{"formula": "orthorhombic LuGaO3", "sg": "Imma", "xc": "HSE", "mean electron effective mass [electron masses]": 0.37}
{"formula": "Mg2Al2Se5", "sg": "P-3m1", "case": "at 2 GPa", "xc": "PBEsol+D3(BJ)", "mean electron effective mass [electron masses]": 0.18}
{"formula": "tetragonal Ti2GeSiO8", "sg": "I-4", "xc": "GGA-PBEsol", "remark": "doubtful", "mean electron effective mass [electron masses]": 3.11}
{"formula": "rhombohedral C5N4", "sg": "R3c", "case": "+2.25% shear strain between [1-100] and [11-20]", "xc": "SCAN+rVV10", "remark": "doubtful: the result may owe much to the strain of another method's geometry", "mean electron effective mass [electron masses]": 2.63}
{"formula": "triclinic C8H8N18O8", "sg": "P-1", "xc": "LDA", "mean electron effective mass [electron masses]": 8.38}
{"formula": "WO3", "sg": "Pm-3m", "xc": "GGA-PBEsol", "remark": "doubtful", "mean electron effective mass [electron masses]": 0.23, "experiment": "WO3 (P21/c): electron mass = 0.9 m_e (298 K, approximate value)"}
{"formula": "monoclinic GaAl5P4As2", "sg": "Cm", "xc": "LDA", "remark": "doubtful", "mean electron effective mass [electron masses]": 0.22}
{"formula": "SnC2N2Se2", "sg": "P-1", "case": "at 2 GPa", "xc": "vdW-DF", "mean electron effective mass [electron masses]": 1.34}
{"formula": "monoclinic HfSn2S5Se", "sg": "Cm", "case": "at 1.5 GPa", "xc": "TASK", "mean electron effective mass [electron masses]": 0.82}
{"formula": "rhombohedral Al4B3P3As4", "sg": "R3m", "case": "+0.75% uniaxial strain along [0001]", "xc": "r²SCAN", "mean electron effective mass [electron masses]": 0.32}
{"formula": "ordered W0.5Mo0.5O3", "case": "isolated sheet, +0.8% biaxial strain in its plane", "xc": "GGA-PBEsol", "mean electron effective mass [electron masses]": 0.53}
{"formula": "rhombohedral LiNbSe3", "sg": "R-3", "xc": "r²SCAN", "mean electron effective mass [electron masses]": 0.87}
{"formula": "triclinic HgAlBr4", "sg": "P-1", "xc": "r²SCAN+D3(BJ)", "mean electron effective mass [electron masses]": 1.39}
{"formula": "triclinic C24H56BiI9N4", "sg": "P-1", "case": "+3% uniaxial strain along [010], other dimensions held", "xc": "r²SCAN", "mean electron effective mass [electron masses]": 6.50}
{"formula": "rhombohedral ZnHfSe3", "sg": "R-3", "case": "at 6 GPa", "xc": "r²SCAN", "mean electron effective mass [electron masses]": 0.54}
{"formula": "Li2AgAsI6", "sg": "R-3", "case": "at 4 GPa", "xc": "GGA-PBEsol", "mean electron effective mass [electron masses]": 0.34}